Simulation summary

S1 Tc1 Te1 in #216 by r2SCAN -> interband threshold energy Eib 0.30 eV, solar absorptance of an opaque sample 55 %, visible light transmittance of a 10 nm film 30 %, mean ε2 over 800–2500 nm (interband only, no Drude term) 9.3
MgRuSn in I4mm by r2SCAN -> interband threshold energy Eib 0.45 eV, solar absorptance of an opaque sample 51 %, visible light transmittance of a 10 nm film 14 %, spectral width of the hyperbolic regime 0.00 eV, mean ε2 over 800–2500 nm (interband only, no Drude term) 9.0
As2 Ba1 Sn1 in #140 by r2SCAN+rVV10 -> interband threshold energy Eib 1.51 eV, solar absorptance of an opaque sample 62 %, visible light transmittance of a 10 nm film 31 %, spectral width of the hyperbolic regime 0.00 eV, mean ε2 over 800–2500 nm (interband only, no Drude term) 0.21
Al2 O8 Si2 Yb1 in #165 by r2SCAN -> interband threshold energy Eib 2.99 eV, solar absorptance of an opaque sample 94 %, visible light transmittance of a 10 nm film 97 %, spectral width of the hyperbolic regime 0.00 eV, mean ε2 over 800–2500 nm (interband only, no Drude term) 0.03
Al1 Os1 Ru1 Ta1 in #216 by r2SCAN -> interband threshold energy Eib 0.85 eV, solar absorptance of an opaque sample 50 %, visible light transmittance of a 10 nm film 17 %, mean ε2 over 800–2500 nm (interband only, no Drude term) 2.9
Cr1 N3 Sr3 in #176 by r2SCAN -> interband threshold energy Eib 0.43 eV, solar absorptance of an opaque sample 76 %, visible light transmittance of a 10 nm film 56 %, spectral width of the hyperbolic regime 0.23 eV, mean ε2 over 800–2500 nm (interband only, no Drude term) 3.9
Ag3Sc3SnSe8 in R-3m by r2SCAN -> interband threshold energy Eib 1.06 eV, solar absorptance of an opaque sample 70 %, visible light transmittance of a 10 nm film 53 %, spectral width of the hyperbolic regime 0.00 eV, mean ε2 over 800–2500 nm (interband only, no Drude term) 0.97
hexagonal dysprosium trihydride by r2SCAN -> interband threshold energy Eib 2.07 eV, solar absorptance of an opaque sample 76 %, visible light transmittance of a 10 nm film 74 %, spectral width of the hyperbolic regime 0.00 eV, mean ε2 over 800–2500 nm (interband only, no Drude term) 0.00
B2 O6 Ra2 Yb1 in #12 by r2SCAN -> interband threshold energy Eib 1.21 eV, solar absorptance of an opaque sample 89 %, visible light transmittance of a 10 nm film 88 %, spectral width of the hyperbolic regime 0.00 eV, mean ε2 over 800–2500 nm (interband only, no Drude term) 0.84
Cu1 Pt1 S2 Sb1 in #36 by r2SCAN -> interband threshold energy Eib 0.46 eV, solar absorptance of an opaque sample 56 %, visible light transmittance of a 10 nm film 34 %, spectral width of the hyperbolic regime 0.00 eV, mean ε2 over 800–2500 nm (interband only, no Drude term) 14
Ca1 Hf1 N4 Y2 in #10 by r2SCAN -> interband threshold energy Eib 0.92 eV, solar absorptance of an opaque sample 71 %, visible light transmittance of a 10 nm film 56 %, spectral width of the hyperbolic regime 0.00 eV, mean ε2 over 800–2500 nm (interband only, no Drude term) 2.6
O6 Rh2 W1 in #136 by r2SCAN -> interband threshold energy Eib 1.22 eV, solar absorptance of an opaque sample 64 %, visible light transmittance of a 10 nm film 33 %, spectral width of the hyperbolic regime 0.00 eV, mean ε2 over 800–2500 nm (interband only, no Drude term) 1.0
Sr2CuAs2 in C2/m by r2SCAN+rVV10 -> interband threshold energy Eib 0.76 eV, solar absorptance of an opaque sample 62 %, visible light transmittance of a 10 nm film 30 %, spectral width of the hyperbolic regime 0.00 eV, mean ε2 over 800–2500 nm (interband only, no Drude term) 2.1
indium monoselenide (InSe) in #139 by r2SCAN -> interband threshold energy Eib 1.17 eV, solar absorptance of an opaque sample 57 %, visible light transmittance of a 10 nm film 21 %, spectral width of the hyperbolic regime 0.00 eV, mean ε2 over 800–2500 nm (interband only, no Drude term) 0.89
In2HfS3 in P21/m by r2SCAN+rVV10 -> interband threshold energy Eib 0.55 eV, solar absorptance of an opaque sample 61 %, visible light transmittance of a 10 nm film 35 %, spectral width of the hyperbolic regime 0.00 eV, mean ε2 over 800–2500 nm (interband only, no Drude term) 2.0
Ge1 Na4 Si1 Zn2 in #38 by r2SCAN -> interband threshold energy Eib 0.32 eV, solar absorptance of an opaque sample 56 %, visible light transmittance of a 10 nm film 18 %, spectral width of the hyperbolic regime 0.00 eV, mean ε2 over 800–2500 nm (interband only, no Drude term) 3.7
Al2 C3 Th2 in #58 by r2SCAN -> interband threshold energy Eib 0.42 eV, solar absorptance of an opaque sample 54 %, visible light transmittance of a 10 nm film 23 %, spectral width of the hyperbolic regime 0.00 eV, mean ε2 over 800–2500 nm (interband only, no Drude term) 9.3
Au1 Ba2 P2 in #12 by r2SCAN+rVV10 -> interband threshold energy Eib 0.31 eV, solar absorptance of an opaque sample 62 %, visible light transmittance of a 10 nm film 37 %, spectral width of the hyperbolic regime 0.00 eV, mean ε2 over 800–2500 nm (interband only, no Drude term) 5.1
Al1 Bi1 O6 Pt1 in #163 by r2SCAN -> interband threshold energy Eib 0.54 eV, solar absorptance of an opaque sample 73 %, visible light transmittance of a 10 nm film 72 %, spectral width of the hyperbolic regime 0.00 eV, mean ε2 over 800–2500 nm (interband only, no Drude term) 7.4